Computed values

Within r2SCAN, SmRh2B2C in P4/mmm is found to have a volume of 12.6 A^3/atom. Within PBE, the (103) facet of La3Sn in I4/mmm (remark: perhaps lowered by a distortion) is found to have a surface formation energy of 0.81 J m-2. The H_{i} defect in Pd2Ga3 in P-3m1 was studied in r2SCAN, where its E_bind (single H interstitial) equals -0.82 eV, its ΔV on adding one H atom equals 5.6 Å^3 and its change in total magnetic moment of the cell on adding one H atom equals 0.00 μB. Within r2SCAN+rVV10, the (111) surface of Ti2RuPd in Fm-3m is found to have a surface formation energy of 2.32 J m-2. Within PBEsol, MgAl2O4 spinel in Fd-3m is found to have a D_calc of 3.55 g/cm³. In the lab, it shows a density of 3.583 g/cm³ (spinel, 299 K, X-ray diffraction). CuGaS2 doped with cadmium (10^19 atoms/cm³) and germanium (10^19.1 atoms/cm³) at a growth temperature of 600 °C, an anion share of 0.1 and a copper share of 0.9 was studied in VASP (PBEsol), where its log10 of the hole concentration in cm⁻³ equals 18.58, its log₁₀ of the charge carried by compensating defects in e per cm³ equals 19.01 and its thermodynamic supersaturation equals 0.518 eV. Within PBE with harmonic transition-state theory and trapping, D in Cu with 3000 ppm Zr at 195 °C and +0.8 GPa (remark: positive pressure is hydrostatic tension) is found to have a log₁₀ of the effective diffusivity D_eff in m²/s of -10.64. 4H-SiC with aluminum and tin doping concentrations of 10^17.5 and 10^17.2 cm^-3, respectively, grown at 1880 °C, an anion share of 0.5 and a hydrogen pressure of 10^−1 bar was studied in our DFT code (r2SCAN) (remark: hydrogen from H2 or its compound with the anion, whichever gives it the lower chemical potential), where its log10 of the hole concentration in cm⁻³ equals 17.09, its log₁₀ of the charge carried by compensating defects in e per cm³ equals 13.13, its base-10 logarithm of the equilibrium solubility in cm⁻³ equals 20.28 and its thermodynamic supersaturation equals 0.418 eV. Within HSE (33% exact exchange) defect energies in mass action, SnO doped to 10^17.5 cm⁻³ with lithium and grown at 400 °C with the anion chemical potential a fraction 1 of the way from the anion-poor to the anion-rich limit is found to have a log10 of the hole concentration in cm⁻³ of 17.48 and a thermodynamic supersaturation of -0.234 eV. Within r2SCAN, La2TeS2 in Pnma is found to have a volume of 28.0 A^3/atom. The (11-23) facet of BaNi12Be6 in R-3m (no spin) was studied in r2SCAN, where its workfunction equals 4.23 eV. Within HSE06, Hg2GeO4 in Fddd is found to have a calculated E_gap of 2.29 eV. Within r2SCAN, MgHg2CdS4 in P-4m2 is found to have a magnetic moment of 0.00 Bohr magnetons per atom. Within our DFT code (r2SCAN), ZnTe doped to 10^19.1 cm⁻³ with phosphorus and grown at 1000 °C with the anion chemical potential a fraction 0.4 of the way from the anion-poor to the anion-rich limit (remark: in holes, at the solubility limit) is found to have a log10 of the doping limit per cubic centimeter of 20.26. Ba2Pd2In in Fdd2 was studied in r2SCAN, where its volume equals 28.7 A^3/atom. LiAlSi2N4 in I-4 was studied in HSE06, where its calculated E_gap equals 4.61 eV. RaNi12B6 in Cmc2_1 was studied in r2SCAN, where its volume equals 10.6 A^3/atom. Be3Te2IBr in I-42d was studied in r2SCAN, where its volume equals 25.2 A^3/atom. CaRhSi in P213 was studied in r2SCAN, where its magnetic moment equals 0.00 Bohr magnetons per atom. SiO2 (ATO, 340 K, 2 bar) (10% CF4 in N2, emptied to 0.02 bar) was studied in our DFT code (PBE-D4), where its working capacity (WC) equals 0.310 mmol/g. YNi in Pm-3m was studied in PBE, where its magnetic moment equals 0.00 Bohr magnetons per atom. Within our DFT code (PBEsol), MoSe2: monolayer MoSe2 with 1 F, 2 Mo, 1 O and 2 H added, structure 844bbc is found to have an E − E_start of 0.06 eV. Al3GaAsSb3 on In2PAs at +0.45% strain, anion first was studied in HSE06 with PBE spin-orbit shift and PBE potential alignment (remark: positive if it keeps its carrier in the second material), where its VBO equals -0.361 eV and its conduction band discontinuity equals 0.392 eV. Within PBE segregation energy in McLean's isotherm, Cu with 0.072% Ti, 120 nm grains and Σ5(100) twist boundaries is found to have a grain-interior solute concentration of 0.052 at%.